First-principles data

formula & symmetry & system & theory & remark & result \\
\hline
ZB AsGa & - & Ga_As-Mg_Ga, lowest formation energy configuration for each q & HSE06 & - & change in formation energy at a hydrostatic volume change of -1.5% (charge 0) 91 meV; change in formation energy at a hydrostatic volume change of +1.5% (charge 0) -96 meV; change in formation energy at -2% biaxial strain in the (001) plane in the most favourable orientation (charge 0) 19 meV; change in formation energy at +2% biaxial strain in the (001) plane in the most favourable orientation (charge 0) -211 meV; change in formation energy at -1% strain under uniaxial stress along [110] in the most favourable orientation (charge 0) -14 meV; change in formation energy at +1% strain under uniaxial stress along [110] in the most favourable orientation (charge 0) -92 meV \\
monoclinic HfO2 & - & Lu_Hf-Sn_Hf, lowest formation energy configuration for each q & HSE06 & the supercell may bias an open shell's anisotropy; not checked against measurements & change in formation energy at a hydrostatic volume change of -1.5% (charge 0) 138 meV; change in formation energy at a hydrostatic volume change of +1.5% (charge 0) -150 meV; change in formation energy at -2% biaxial strain in the (001) plane (charge 0) 99 meV; change in formation energy at +2% biaxial strain in the (001) plane (charge 0) -163 meV; change in formation energy at -1% strain under uniaxial stress along [100] (charge 0) 12 meV; change in formation energy at +1% strain under uniaxial stress along [100] (charge 0) -18 meV \\
wurtzite GaN & - & Li_Ga-S_N, lowest formation energy configuration for each q & HSE06 & not checked against measurements & change in formation energy at a hydrostatic volume change of -1.5% (charge -1, Fermi level at the valence band top) 201 meV; change in formation energy at a hydrostatic volume change of +1.5% (charge -1, Fermi level at the valence band top) -204 meV; change in formation energy at -2% biaxial strain in the (001) plane (charge -1, Fermi level at the valence band top) 314 meV; change in formation energy at +2% biaxial strain in the (001) plane (charge -1, Fermi level at the valence band top) -502 meV; change in formation energy at -1% strain under uniaxial stress along [100] in the most favourable orientation (charge -1, Fermi level at the valence band top) 15 meV; change in formation energy at +1% strain under uniaxial stress along [100] in the most favourable orientation (charge -1, Fermi level at the valence band top) -104 meV \\
quartz (O2Si) & P3221, trigonal & As_Si-Mg_Si, lowest formation energy configuration for each q & HSE06 & not checked against measurements & change in formation energy at a hydrostatic volume change of -1.5% (charge -1, Fermi level at the valence band top) 39 meV; change in formation energy at a hydrostatic volume change of +1.5% (charge -1, Fermi level at the valence band top) -38 meV; change in formation energy at -2% biaxial strain in the (001) plane (charge -1, Fermi level at the valence band top) 120 meV; change in formation energy at +2% biaxial strain in the (001) plane (charge -1, Fermi level at the valence band top) -131 meV; change in formation energy at -1% strain under uniaxial stress along [100] in the most favourable orientation (charge -1, Fermi level at the valence band top) -13 meV; change in formation energy at +1% strain under uniaxial stress along [100] in the most favourable orientation (charge -1, Fermi level at the valence band top) -68 meV \\